| crystal | symmetry | theory | calculated band-gap energy [eV] |
|---|---|---|---|
| CsRbAu2 | P4/mmm | r2SCAN | 1.00 |